RPBE on r2SCAN geometries gives Au on Mo's site at the top of the slip by 1/2[1-11] on (110) in Mo (No. 229) (remark: not checked against measurements) a segregation energy at the site closest to the fault plane (negative = bound) of -0.946 eV. ωB97M-V//ωB97X-D3(BJ) predicts that gaseous SnBrI3 (name: bromotriiodotin) has a ΔE_relax (cation, neutral geometry → cation geometry) of -0.65 eV and an anion relaxation energy (E_relaxed − E_neutral geometry) of -0.95 eV. ωB97M-V//r2SCAN+rVV10 predicts that bis(cyclopentadienyl)ruthenium adsorbed on a full inhibitor layer of bis(dimethylamino)dimethylsilane (bound by SiMe2(NMe2)2 + H* → SiC4H12N* + C2H7N; 2.1 per nm²), less one molecule per cell, on amorphous SiO2 with 4.1 OH per nm² (1.45 nm² cell) (remark: not checked against measurements; one patch of a glass that a learned potential made; the reference layer relaxed to a lower form; the slab has a lower form) has an energy of molecular adsorption, with negative values meaning bound of -0.81 eV. HSE06 ΔSCF on r2SCAN geometries gives an O atom (of a hydroxyl; neighbours Ga at 1.96 Å (which has 5 O), Zn at 2.21 Å (5 O); H at 0.966 Å; 0.97 Å from the defect) at interstitial H (charge -1; as a hydroxyl; nearest metals Ga at 2.4 Å, Zn at 2.6 Å, In at 2.9 Å, Zn at 3.0 Å and Zn at 3.0 Å) in amorphous phase of In-Ga-Zn-O with 1:3:2 cation stoichiometry (remark: a learned potential made the glass; metals trap two of the electrons, and in HSE06 such forms are almost never as stable as charge +1; includes a lasting rearrangement of the glass; without the cell's charged background, about 0.2 eV higher per unit of positive charge) an O 1s core-level shift (CLS) from the mean O binding energy in the pristine film of 0.44 eV.